| compound | symmetry | case | method | remark | result |
|---|---|---|---|---|---|
| Ag3Al2Si3BO12 | C2 | - | hybrid DFT (HSE06) | - | net magnetic moment μ 0.00 μB per atom |
| La2Lu10Mg9Ga4Ge5Ta2O48 | I-4 | - | HSEsol | - | calculated E_g^dir 5.19 eV; density 7.19 g/cm3; energy above the convex hull of competing phases 59 meV per atom |
| In3Te2Se2 | C2/m | (101) surface | r2SCAN+rVV10 | - | surface formation energy 0.38 J m⁻² |
| tetragonal Lu2Zr5O13 | I-4m2 | - | an optimally tuned hybrid (PBE-based, with a spin-orbit correction) | - | calculated difference between the minimum direct gap and the fundamental gap with the optimally tuned hybrid functional 0.12 eV |
| tetragonal Zn16PbGe7Si8As32 | P-4 | non-spin-polarized | r2SCANh | - | formation energy per atom -0.26 eV/atom |
| tetragonal Sr4Bi2O | I4mm | elements: metals | r2SCAN+rVV10 | - | minimum site-exchange energy of two unlike atoms 7.22 eV |
| CaCd(AsO4)(OH) | P212121 | - | DFT (r2SCAN) | - | K_0 75 GPa |
| tetragonal CsNi12N4 | P4/mmm | - | DFT (r2SCAN) | the magnetic order is undecided | largest atomic magnetic moment 1.02 Bohr magnetons; net magnetization 0.38 T; absolute DOS spin polarization at E_F 41 %; lowest energy among non-FM spin configurations, referenced to FM 0.0 meV per magnetic atom |